First-principles data

Crystal	Symmetry	Method	Mean atomic volume [Å³ per atom]
CsNi2Si2	I4/mmm, tetragonal	r2SCAN meta-GGA	22.2
defect chalcopyrite HgAl2Te4	-	r2SCAN+rVV10	32.1
ordered LiAgZnGe0.5Si0.5O4	P-4, tetragonal	HSE06 hybrid DFT	11.9
YPt3Be2	P6/mmm	DFT (PBEsol)	14.7